Simulation summary

crystal, space group, case, method, remark, result
the gas-phase dissociative electron attachment e⁻ + Mo(NtBu)2(NMe2) → Mo(NtBu)2⁻ + NMe2, -, -, PBE0-D3(BJ)//ωB97X-D3(BJ), not checked against measurements, thermodynamic threshold (T = 0 K) 2.23 eV
gas-phase reaction Sn(OSiMe3)4 → Sn(OSiMe3)3 + OSiMe3, -, -, PBE0-D3(BJ), not checked against measurements, BDE at 298 K 384.5 kJ/mol; reaction entropy at 298 K and 1 bar 195 J/(mol K)
CCO adsorbed on Ru(0001) already carrying 13.8 O adatoms per square nanometre, -, 1.02 nm² surface supercell, rev-vdW-DF2, -, total net Bader charge summed over the adsorbate atoms -0.22 e; adsorption-induced work function change -0.45 eV; harmonic ν_max of the adsorbate 2112 cm^-1
Si, P6_3/mmc, (0001) extrinsic stacking fault, PBEsol on r2SCAN geometries, not checked against measurements, planar fault energy -83.9 mJ/m²